crystal & symmetry & case & functional & remark & result \\
\hline
beta-gallia & C2/m, monoclinic & Gd_{Ga}, octahedral Ga site, neutral, averaged over directions & HSE06 (partly with r2SCAN force constants) + T-matrix and Boltzmann transport & the same calculation in r2SCAN missed its lab check & threshold defect concentration (lowering the lattice thermal conductivity at 300 K by 10%) 2.3e+19 cm⁻³; threshold defect concentration (lowering the lattice thermal conductivity at 300 K by 50%) 5.8e+20 cm⁻³ \\
initially bare α-Al2O3(1-102), after replacing 6.6 O per nm² by S & - & reaction O(surface) + H2S(g) → S(surface) + H2O(g), 1.22 nm² cell & RPA@PBEsol//r2SCAN+rVV10 & not checked against measurements; a rebuilt layer, which a real surface needn't reach & mean reaction energy (from zero up to this coverage) 0.79 eV \\
cubic yttrium(III) oxide & Ia3̄, cubic & (Ge_{Y}–Hᵢ) defect complex, charge +1, spin 1/2, on the Y site with 6 O at a mean 2.28 Å, about C1 symmetry, nucleus: O with 1 H at 0.98 Å and 3 Y at 2.25 to 2.38 Å, 3.07 Å from the atom with the most spin & r2SCAN on HSE06 geometries & this charge is never the stable one & quadrupole coupling eQVzz/h of ¹⁷O -7.36 MHz; net spin on the atom (in its Voronoi cell) 0.060 electrons \\
a free-standing (111) film of 5 cation layers cut from cubic (fluorite, Fm-3m) CeO2 & - & with 3 NH3 taken up on each face per 51 Å² cell & r2SCAN+rVV10 & not checked against measurements & surface energy (mean of both faces, relative to the crystal and free NH3 at 0 K) 0.46 J/m2; energy relative to the bulk cubic (fluorite, Fm-3m) phase and free NH3 at 0 K 147.0 meV per cation; energy change from the bare film (per NH3 taken up, negative if favorable) -0.630 eV \\
elementary reaction Al(CH₃)₂Cl(ads) + ZrBr₄(ads) → Al(CH₃)₂BrCl(ads) + ZrBr₃(ads) on the Al-terminated (110) surface of ZrAl₃ (D0_23) & - & - & rev-vdW-DF2 & this method puts whole depositions too far uphill & reaction energy (each species adsorbed separately) 0.81 eV \\
mixed adlayer of H₂S, SH and H on sphalerite-structure ZnS(110), formed by adsorbing one molecule per top-layer Zn and dissociating a third of the molecules & - & band of the wag of SH2 bonded to Zn (mixed with the rock of SH2 bonded to Zn; the higher in wavenumber of 2 such; one mode per cell) at the reacting site before the step S-H* + HfCl4 → S-HfCl3* + HCl, 1.2 nm² cell & r2SCAN+rVV10 & - & harmonic wavenumber 623 cm-1; harmonic wavenumber with D in place of H 449 cm-1 \\
amorphous oxide of In and Zn in the atomic ratio 1:3 & - & Zn atom (bonded to 4 O; 2.79 Å from the defect) at an O vacancy with one H 3.2 Å away (charge -1; as H on metal; the missing O was bonded to 4 Zn; the metals nearest to the vacant site are Zn at 1.5 Å, Zn at 1.6 Å, Zn at 2.0 Å, Zn at 2.7 Å and Zn at 3.2 Å) & DFT-r2SCAN & not checked against measurements; a learned potential made the glass; it may ionize in a larger cell; metals trap two of the electrons, and in HSE06 such forms are almost never as stable as charge +1; without the cell's charged background, about 0.2 eV higher per unit of positive charge; with the core hole its sign may differ & initial-state Zn 1s binding-energy shift (relative to its element's mean in the defect-free film) 0.23 eV; initial-state Zn 1s binding-energy shift (relative to the same atom without the defect) -0.10 eV \\
amorphous oxide of Ga and Zn in the atomic ratio 5:1 & - & O atom (bonded to 2 Ga and 2 Zn; 3.22 Å from the defect) at an O vacancy (charge +2; the missing O was bonded to 3 Ga; nearest metals Ga at 1.6 Å, Ga at 2.2 Å, Ga at 2.6 Å, Ga at 3.3 Å and Ga at 3.4 Å) & DFT-r2SCAN & such values missed their lab check; a learned potential made the glass; includes a lasting rearrangement of the glass & quadrupole coupling C_Q of ¹⁷O 2.54 MHz; field-gradient asymmetry η 0.19 \\
Ga/Gd co-substituted wurtzite AlN with cation-site fractions of 4.17% Ga and 4.17% Gd & - & stress-free, one quasi-random Al44Ga2Gd2N48 cell, uniform polarization reversal through the layered hexagonal structure & DFT-r2SCAN & - & spontaneous polarization (half the charge switched along c) 131.3 μC/cm² \\
first transition state in the aqueous cleavage of the B-N bond of B(NH2)2-NHB(NH2)2 (a cluster model of boron nitride) by water & - & 3 further explicit waters, in pure water, associative path; at this point: B-O forms & B3LYP-D4/C-PCM & - & B-N distance (bond to the leaving group) 1.435 Å; magnitude of the imaginary frequency 218 cm-1; B-O distance (forming bond) 2.304 Å; angle between the forming bond and the bond to the leaving group 101 degrees \\
amorphous oxide with a metal composition of In:Ga:Zn = 2:1:3 & - & Zn atom (bonded to 4 O; 2.58 Å from the defect) at interstitial H (charge -1; as a hydroxyl; nearest metals Zn at 2.5 Å, Zn at 2.6 Å, Zn at 2.6 Å, Ga at 2.7 Å and In at 2.7 Å) & LAK on r2SCAN geometries & such values missed their lab check; a learned potential made the glass; it may ionize in a larger cell; metals trap two of the electrons, and in HSE06 such forms are almost never as stable as charge +1 & quadrupole coupling C_Q of ⁶⁷Zn 26.7 MHz \\
amorphous oxide with a metal composition of In:Ga:Zn = 2:3:1 & - & O atom (of a hydroxyl; neighbours Ga at 1.84 Å (which has 4 O), In at 2.13 Å (6 O); H at 1.029 Å; 1.03 Å from the defect) at interstitial H (charge -1; as a hydroxyl; nearest metals Ga at 2.1 Å, Ga at 2.3 Å, In at 2.4 Å, Zn at 2.7 Å and Zn at 3.2 Å) & LAK on r2SCAN geometries & such values missed their lab check; a learned potential made the glass; the structure isn't a minimum in HSE06; metals trap two of the electrons, and in HSE06 such forms are almost never as stable as charge +1 & quadrupole coupling C_Q of ¹⁷O 6.47 MHz; field-gradient asymmetry η 0.27 \\
amorphous oxide of In and Ga in the atomic ratio 1:5 & - & O atom (bonded to 3 Ga; 2.04 Å from the defect) at interstitial H (charge -1; as a hydroxyl; nearest metals Ga at 2.3 Å, Ga at 2.8 Å, Ga at 2.8 Å, Ga at 2.8 Å and Ga at 3.2 Å) & DFT-r2SCAN & not checked against measurements; a learned potential made the glass; the structure isn't a minimum in HSE06; metals trap two of the electrons, and in HSE06 such forms are almost never as stable as charge +1; without the cell's charged background, about 0.2 eV higher per unit of positive charge; with the core hole its sign may differ & initial-state O 1s binding-energy shift (relative to its element's mean in the defect-free film) -0.53 eV; initial-state O 1s binding-energy shift (relative to the same atom without the defect) -0.18 eV \\
bare monoclinic HfO2(-111) & - & reaction AlCl3 → AlCl2* + Cl* (dissociative adsorption), 1.31 nm² cell & r2SCAN+rVV10 & the saddle covers only a later part of the step & change in the cell's outward dipole (at the transition state, from the surface before the step) -0.70 e Å \\
Ru thermal ALD on Ru(0001) with RuOF₄ as the precursor and Zn(C₂H₅)₂ as the co-reactant & - & doses: 10 Pa for 2 s then 100 Pa for 10 s, with 5 s purges & a mean-field microkinetic model on rev-vdW-DF2 (worse than guessing on published processes) & this model missed its lab check; by-products leave only because the model's crowding weakens their binding; self-limited growth & net Ru growth per cycle (400 °C) 0.30 atoms/nm² \\
HZO (HfZrO₄) & Pc, monoclinic & (La_{Hf}–Hᵢ) defect complex, polar orthorhombic phase, Hf and Zr in alternate (001) planes, charge 0, atom: O with 2 Zr at 2.13 to 2.23 Å, 1 Hf at 2.17 Å and 1 La at 2.45 Å, 2.4 Å from the defect & PBEsol ΔSCF on r2SCAN geometries & such values missed their lab check & core-level O 1s binding-energy shift (relative to the same site in the perfect crystal) -0.32 eV; core-level O 1s binding-energy shift (relative to the mean over O's sites in the perfect crystal) -0.09 eV \\
diamond-cubic germanium & Fd3̄m, cubic & (P_{Ge}–Vac_{Ge}) defect complex, net spin 1 μB at charge 0 and 0 μB at charge -1 & HISS & the spin is unsure & mass-weighted displacement ΔQ between the charge states (0/-1) 3.52 amu^½ Å; largest displacement of an atom between the charge states (0/-1) 0.32 Å \\
reaction Mo(cyclo[CCHCHCHCH])(Cp)* → Mo(Cp)* + cyclo[CCHCHCHCH]* on Mo/N-terminated β-Mo2N(001) & - & - & harmonic transition-state theory on RPBE//rev-vdW-DF2 & the saddle has no imaginary mode on a rigid slab; the barrier may be too low, as DFT didn't follow the whole path; the barrier may be far too high, as the path may not begin at the reactant's lowest pose & log10 of the backward rate constant in s⁻¹ (300 °C, per site at unit coverages) 1.2 \\
single oxygen vacancy near the interface between (100)-oriented orthorhombic HfO₂ and the amorphous Al₂O₃ beneath it & - & 1.3 Å into the amorphous Al2O3 from interface 1, at a site bonded to 3 Al & DFT-r2SCAN & one site in one model; shallow levels aren't counted; includes a wider rearrangement of the stack; a lower structure may be missing & stable charge with the Fermi level at the VBM of orthorhombic HfO2 2 e; stable charge with the Fermi level at the CBM of orthorhombic HfO2 0.00 e \\
a free-standing (110) film of 6 cation layers cut from rutile (P42/mnm) GeO2 & - & 2×1 cell, bare, doped with 2 Sc for Ge and 1 O vacancy per 36 Å² cell, dopants in the outermost cation layer & r2SCAN+rVV10 & not checked against measurements; the k-mesh can miss a band edge & ionisation energy (face near the dopants) 7.23 eV; ionisation energy (far face) 8.19 eV; electron affinity (face near the dopants) 5.05 eV; electron affinity (far face) 6.00 eV; calculated band gap (counting any surface states) 2.18 eV \\
wurtzite aluminum nitride & P6₃mc, hexagonal & (C_{N}–S_{N}) defect complex, charge +1, spin 1/2, about Cs symmetry, nucleus: Al with 3 N at 1.87 to 1.89 Å and 1 C at 2.03 Å, 2.03 Å from the atom with the most spin & DD-PBE0 on HSE06 geometries & the isotropic part lacks core polarization & isotropic ²⁷Al hyperfine coupling a 46.1 MHz; axial ²⁷Al hyperfine coupling b (A∥ = a + 2b) 15.5 MHz \\
chd adsorbed on Rh(111) precovered with 9.9 F per nm² & - & 1.01 nm² cell, chd: 1,3-cyclohexadiene & rev-vdW-DF2 & - & net Bader charge on the adsorbate 0.64 e; work function change on adsorption -1.36 eV; highest harmonic wavenumber of the adsorbate 3100 cm-1 \\
diplatinum silicide (Pt₂Si) & I4/mmm, tetragonal & unsupported nanowire of diameter 0.65 nm with its axis along [110], made, 12 atoms per repeat, as Pt8Si4 & RPBE on rescaled r2SCAN geometries & this method missed its lab check on elements' work functions; partly reconstructed from the ideal cut; counted from a Fermi level inside its gap & work function 4.72 eV \\
shorted metal-ferroelectric-metal structure of Pca2_1 Hf₀.₅Zr₀.₅O₂(001) with Ta-terminated TaN(111) as top and bottom electrodes & - & 8 cation planes thick, ordered alloy, rock-salt TaN strained to fit the film, abrupt single-domain model, polarization counted from cubic fluorite, with 1/2 O removed and 1/2 N added for each outermost cation at its top interface & LDA on r2SCAN+rVV10 geometries & not checked against measurements; an electrode reconstructed; a band edge is near the Fermi level in r2SCAN+rVV10, so carriers may spill into the film; electrons in the film probably pin an interface's barrier & difference between the polarities in the two interfaces' mean electron barrier (polarized up minus down) -0.88 eV \\
Ru(C₆H₆)* → Ru* + C₆H₆* on the Al-terminated RuAl(100) surface with 9.3 Al nm⁻² preadsorbed & - & 1.07 nm² cell & RPBE//rev-vdW-DF2 & only an estimate, as no saddle converged & activation barrier from the adsorbed reactant 0.88 eV; reverse activation barrier from the separately adsorbed products 0.23 eV \\
initially bare Ta(110), after adsorbing 4.3 Cl per nm² & - & reaction HCl(g) → Cl(surface) + 1/2 H2(g), 0.92 nm² cell & r2SCAN+rVV10 & this method missed its lab check & mean reaction energy (from zero up to this coverage) -2.76 eV \\
dissociation of adsorbed CHC into C2* and H* on the Ru/Si-terminated (110) surface of CsCl-type RuSi at an extra Si precoverage of 14.4 nm⁻² & - & 0.97 nm² cell & rev-vdW-DF2 & the barrier may be too high, as the path starts above the reactants' lowest state; the surface itself rearranges & C-H distance in the transition state (breaking bond) 1.79 Å; magnitude of the transition state's imaginary frequency (rigid slab) 631 cm-1; net Bader charge on the adsorbate in the transition state -2.32 e; zero-point correction to the forward barrier -0.19 eV \\
gaseous Mo(CH3O)3Cl & - & - & ωB97M-V//ωB97X-D3(BJ) & - & ground-state spin multiplicity 3 \\
the gas-phase dissociative electron attachment e⁻ + P(NH2)(OtBu)2 → P(OtBu)2⁻ + NH2 & - & - & r2SCAN-D4//ωB97X-D3(BJ) & not checked against measurements & thermochemical threshold energy at 0 K 2.82 eV \\
CdMg₃Te₄ & P4̄3m, cubic & P_{Mg}, an ordered alloy & DFT-HSE06 & - & distance from the P atom to its nearest neighbour, Te (charge -2) 2.50 Å; displacement of the P atom from the lattice site (charge -2) 2.32 Å \\
monoclinic zirconium oxide & P2₁/c, monoclinic & As_{Zr}, net spin 1 μB at charge 0 and 0 μB at charge -1 & DFT-HSE06 & one charge is never the lowest (negative U); such energies were too low in their lab check & vertical emission energy if radiative (electron capture at charge 0) 2.16 eV; vertical photoionization energy (electron release from charge -1) 4.46 eV \\
OH⁻-mediated In–As bond scission in the InAs model cluster In(OH)₂(H₂O)-AsH₂ in water & - & 3 further explicit waters, etchant at 1 mol/L, hydrolysis & ωB97M-V/SMD//B3LYP-D4 & this method missed its lab check; includes the metal's uptake of water; the metal may hold too few waters & electronic energy of the first transition state relative to the separated reactants (In-As breaks) -11.8 kJ/mol \\